Simulation summary

| compound | space group | system | functional | remark | result |
|---|---|---|---|---|---|
| cubic LiPd2Mn | No. 225 | constrained to the MnPd2Ga lattice | TM | - | density of states within about 0.2 eV of the Fermi level 0.261 states/eV per atom; mean Fermi velocity 7.601 10⁵ m/s; spin polarisation near the Fermi level -6.24 %; largest spin moment on one atom 3.962 μB |
| trigonal NiFe2Mn3 | No. 156 | - | GGA-PBEsol | - | density of states within about 0.2 eV of the Fermi level 1.245 states/eV per atom; spin polarisation near the Fermi level -2.55 %; shear modulus (Hill average) 146.6 GPa; Young's modulus (Hill average) 368.6 GPa; elastic constant C11 502.4 GPa; elastic constant C12 168.9 GPa |
| TaC | P63/mmc | - | LDA | - | density of states within about 0.2 eV of the Fermi level 0.429 states/eV per atom; mean Fermi velocity 6.238 10⁵ m/s |
| Nb6FeSb2 | P-62m | on the lattice of Zr6FeSb2 | HISS | - | density of states within about 0.2 eV of the Fermi level 0.555 states/eV per atom |
| Ag2AuIn | P4/mmm | on the lattice of Ni2AuIn | AM05 | - | density of states within about 0.2 eV of the Fermi level 0.244 states/eV per atom; mean Fermi velocity 12.98 10⁵ m/s |
| WRu3CoSi5 | P4mm | +2.4% biaxial strain in the (001) plane, other dimensions held | r2SCAN+rVV10 | - | density of states within about 0.2 eV of the Fermi level 0.461 states/eV per atom; energy relative to the unstrained cell 24.49 meV/atom; mean in-plane stress, positive in tension 12.85 GPa |
| monoclinic NiMo2As | No. 11 | - | GGA-PBEsol | - | density of states within about 0.2 eV of the Fermi level 0.604 states/eV per atom |
| tetragonal Zn2Ag5Hg | No. 139 | - | r²SCAN | doubtful: the k-mesh, or the interpolation on it, may be too coarse | density of states within about 0.2 eV of the Fermi level 0.277 states/eV per atom |
| monoclinic MoTa4Nb | No. 12 | constrained to the NbW4Mo lattice | LDA | - | density of states within about 0.2 eV of the Fermi level 0.985 states/eV per atom |
| monoclinic InAg2Ni3 | No. 5 | pressurized to 10 GPa | r²SCAN | - | density of states within about 0.2 eV of the Fermi level 0.694 states/eV per atom |
| LaCuO3 | Pm-3m | - | TPSS | - | density of states within about 0.2 eV of the Fermi level 0.227 states/eV per atom |
| tetragonal Au4RhSc5 | No. 123 | - | WC | - | density of states within about 0.2 eV of the Fermi level 0.749 states/eV per atom |
| monoclinic SnIn2GeSe4 | No. 10 | - | WC | - | density of states within about 0.2 eV of the Fermi level 0.445 states/eV per atom |
| AlB2-type NbB2 | P6/mmm | +4.5% shear strain between [1-100] and [11-20] | mBEEF | - | density of states within about 0.2 eV of the Fermi level 0.334 states/eV per atom; mean Fermi velocity 8.389 10⁵ m/s; energy relative to the unstrained cell 15.06 meV/atom; shear stress 11.67 GPa |
| orthorhombic CoIr2W | No. 38 | - | BEEF-vdW | - | density of states within about 0.2 eV of the Fermi level 0.631 states/eV per atom; spin polarisation near the Fermi level 5.03 %; largest spin moment on one atom 0.882 μB |
| 1T-PdSe2 | - | uniaxial strain ε = -2.4% along [0001] | r²SCAN | - | density of states within about 0.2 eV of the Fermi level 0.374 states/eV per atom; mean Fermi velocity 5.243 10⁵ m/s; energy relative to the unstrained cell 1.291 meV/atom; uniaxial stress, positive in tension -0.841 GPa |
| rhombohedral WN2 | No. 166 | - | LDA | - | density of states within about 0.2 eV of the Fermi level 0.346 states/eV per atom; mean Fermi velocity 5.344 10⁵ m/s |
| cubic RuMoNb2 | No. 225 | - | LDA | - | density of states within about 0.2 eV of the Fermi level 0.557 states/eV per atom; shear modulus (Hill average) 110.8 GPa; Young's modulus (Hill average) 290.9 GPa; elastic constant C11 468.5 GPa; elastic constant C12 154.1 GPa; elastic constant C44 87.41 GPa |
| tetragonal Ni3Pt4Cr | No. 139 | uniaxial strain ε = -2.4% along [001] | TM | - | density of states within about 0.2 eV of the Fermi level 1.147 states/eV per atom; spin polarisation near the Fermi level -15.90 %; largest spin moment on one atom 2.281 μB |
| CrAu4Mg3 | I4/mmm | - | BEEF-vdW | not the ground state | density of states within about 0.2 eV of the Fermi level 0.401 states/eV per atom; spin polarisation near the Fermi level 12.30 %; largest spin moment on one atom 3.778 μB |
| W | Fd-3m | - | WC | - | density of states within about 0.2 eV of the Fermi level 1.407 states/eV per atom |
| tetragonal AlMg4Se5 | No. 139 | - | BLYP | - | density of states within about 0.2 eV of the Fermi level 0.084 states/eV per atom |
| rhombohedral CrTa3Zr2 | No. 166 | uniaxial strain ε = +1.2% along [1-100] | r²SCAN | - | density of states within about 0.2 eV of the Fermi level 1.365 states/eV per atom; energy relative to the unstrained cell 1.154 meV/atom; uniaxial stress, positive in tension 1.788 GPa |
| VMnFe4 | F-43m | on the lattice of VMoFe4 | WC | doubtful | density of states within about 0.2 eV of the Fermi level 0.942 states/eV per atom; spin polarisation near the Fermi level -18.45 %; largest spin moment on one atom 3.483 μB |